We ran GGA-PBEsol on Sb substituting for Ge (site 1 of 2) in Si3CGe2 (P3m1) (1 in 8) and found that its near-Fermi-level density of states (DOS, window half-width ≈ 0.4 eV) is 0.178 states/eV per atom.

We ran optB86b-vdW on neutral Ti on the S site (next to 3 Ti) in trigonal TiPtS₄ (P3̄m1, #164) (24-atom cell) and found that its near-Fermi-level density of states (DOS, window half-width ≈ 0.4 eV) is 0.567 states/eV per atom.

When neutral Ag on the Al site (next to 3 Ag and 9 Al) in monoclinic AgAl₆ (C2/m, #12) (28-atom cell) is calculated with GGA-PBE, the near-Fermi-level density of states (DOS, window half-width ≈ 0.4 eV) is 0.408 states/eV per atom.

We ran LDA on MoSTe (P3m1) and found that its near-Fermi-level density of states (DOS, window half-width ≈ 0.4 eV) is 0.116 states/eV per atom.